Computed values

[r²SCAN+U] CaYFe2O6 [Pmn21]: volume = 11 Å³ per atom